First-principles data

According to r²SCAN, ZnGeP (C2/m) has a formation energy per atom of -0.14 eV/atom.

According to r²SCAN, Hf2CSb (P63/mmc) has a stiffness coefficient c11 of 199 GPa, a stiffness coefficient c12 of 138 GPa, a stiffness coefficient c13 of 110 GPa, a stiffness coefficient c33 of 270 GPa and a stiffness coefficient c44 of 114 GPa.

According to r2SCAN with spin–orbit coupling, Y3Ga5SnO14 (P321) has a spin splitting of the valence band of 16 meV and a spin splitting of the conduction band of 0.00 meV.

According to r2SCAN+rVV10 shifted to the HSE06 gap, C20H14Br4N6O6 (P-1) has a refractive index at 64° from [001] at a wavelength of 589 nm of 1.60, a refractive index at 26° from [001] at a wavelength of 589 nm of 1.95 and a n(589 nm) at 27° from the b axis of 2.10.

According to r²SCAN, Ca3Pd3Ga8 (Immm) has a volume per atom of 18.6 Å³/atom.

According to r²SCAN, SrAg2In4 (Pnma) has an Ag–In nearest-neighbor distance of 2.84 Å and a Sr–In nearest-neighbor distance of 3.41 Å.

At the r²SCAN level, WNi4P16 (C2/c) shows a mean Bader effective charge QB of W of 1.12 e, a mean Bader effective charge QB of Ni of 0.22 e and a mean Bader effective charge QB of P of -0.13 e.

According to r2SCAN+rVV10, La6SiP2S3 (C2/m) has a reflection dip wavelength λ_dip of 610 nm and a reflectance R(λ_dip) of 21 %.